Compound & Space group & Theory & Remark & K$_{0}$ [GPa] \\
\hline
Ti3HfCN3 & Amm2 & SevenNet-l3i5 (machine-learned potential) & - & 262 \\
YSc$_{2}$S$_{3}$ & #164 & GGA-PBEsol & - & 107 \\
Y$_{3}$GeC & #221 & PET-MAD-S 1.6 (machine-learned potential) & - & 85 \\
Co$_{3}$Cu$_{2}$Al$_{8}$ & #65 & PET-OMat-S (machine-learned potential) & - & 113 \\
MgCu2GeSe4 & I-42m & GGA-PBEsol & - & 64 \\
RuBiAs & #14 & SevenNet-0 (machine-learned potential) & - & 94 \\
ScBiSe$_{3}$ & #11 & SevenNet-l3i5 (machine-learned potential) & - & 31 \\
TlAlSe$_{2}$ & #140 & GGA-PBEsol & - & 34 \\
NdIrInAl3Ga & Fmmm & SevenNet-l3i5 (machine-learned potential) & not the ground state & 88 \\
Cs$_{2}$MgBr$_{4}$ & #139 & HSE & - & 15 \\
AlIn$_{2}$Si$_{3}$C$_{3}$N$_{3}$ & #157 & MACE-MPA-0+D3(BJ) (machine-learned potential) & - & 180 \\
NaSO$_{2}$Br & #11 & GGA-PBEsol & - & 12 \\
TiAu$_{4}$ & #87 & SevenNet-l3i5 (machine-learned potential) & - & 139 \\
MgSc$_{2}$Zn & #225 & GGA-PBEsol & - & 65 \\
Al$_{3}$GaBP$_{5}$ & #8 & r²SCAN & - & 98 \\
Sc$_{6}$GeS$_{5}$ & #12 & SevenNet-0 (machine-learned potential) & - & 89 \\
Au$_{2}$SnS$_{2}$Te & #36 & PET-OMAD-S+D3(BJ) (machine-learned potential) & doubtful: it relaxed to a cell whose proportions differ from the given one's by over 8% & 34 \\
V$_{4}$MoIr$_{5}$ & #123 & GGA-PBEsol & - & 309 \\
Ru2PtAg & R3m & PET-OMAD-S (machine-learned potential) & - & 223 \\
Mg$_{2}$GaGe & #11 & PET-MAD-S 1.6 (machine-learned potential) & - & 56 \\
TiPt$_{2}$Zn$_{2}$ & #12 & GGA-PBEsol & - & 185 \\
SrLaAuGe & F-43m & PET-OMat-S (machine-learned potential) & - & 49 \\
FeIrB & Fdd2 & GGA-PBEsol & - & 230 \\
Hf$_{2}$PtPb & #123 & PET-OMat-S (machine-learned potential) & - & 121 \\